Calculated properties

## 1L CuInP2S6 (CuInP2S6 structure type), at +2% biaxial strain, in a form with the mobile ion in the middle plane, moved towards the phosphorus, on the polar form's lattice
GGA-PBEsol results
remark: not checked against measurements
energy relative to the polar form: 264.03 meV per 10-atom cell

## CuInP2S6-type monolayer of CuInP2Se6, in a form with no polar shift, on the polar form's lattice
HSE06 on r2SCAN+rVV10 geometries results
remark: not checked against measurements
energy relative to the polar form: 105.75 meV per 10-atom cell